First-principles data

MgO (magnesium oxide), Fe incorporated on the Mg sublattice (Fe$_\text{Mg}$), charge +2, spin 2, about D4h symmetry, nucleus: Mg with 6 O at 2.06 to 2.14 Å, 3.01 Å from the atom with the most spin, mean of 4 alike by DD-PBE0 on HSE06 geometries (remark: the isotropic part lacks core polarization) → isotropic ²⁵Mg hyperfine coupling a -0.36 MHz, axial ²⁵Mg hyperfine coupling b (A∥ = a + 2b) -0.19 MHz